At the DFT-PBEsol level, tetragonal TiCuAl2 (space group P4/mmm) (remark: without LO-TO splitting) shows a top zone-centre optical mode of 382 cm-1.

At the GFN1-xTB (tight binding) level, trigonal GaB5N5As (space group P3m1) (remark: without LO-TO splitting) shows a top zone-centre optical mode of 985 cm-1.

According to r2SCAN+rVV10, orthorhombic CuTaO3 (space group Cmcm) (remark: doubtful: it relaxed to a cell whose proportions differ from the given one's by over 8%; without LO-TO splitting) has a top zone-centre optical mode of 850 cm-1.

At the PET-OMat-S (machine-learned potential) level, tetragonal PtCoNi6 (space group P4/mmm) (remark: without LO-TO splitting) shows a top zone-centre optical mode of 270 cm-1.

At the PET-OMat-S (machine-learned potential) level, Heusler MgNi2In (space group Fm-3m) (remark: without LO-TO splitting) shows a top zone-centre optical mode of 275 cm-1.

According to DFT-PBE, AlNbO4 (space group P-4m2) (at 20 GPa) (remark: without LO-TO splitting) has a top zone-centre optical mode of 791 cm-1.

At the PET-OMAD-S (machine-learned potential) level, orthorhombic ZrWO4F2 (space group Pmmm) (remark: without LO-TO splitting) shows a top zone-centre optical mode of 943 cm-1.

According to DFT (LDA), hexagonal ordered Si0.5Sn0.5 (space group P6_3mc) ((0001) biaxial strain, ε_∥ = +1%, ε_⊥ = 0) (remark: without LO-TO splitting) has a top zone-centre optical mode of 343 cm-1.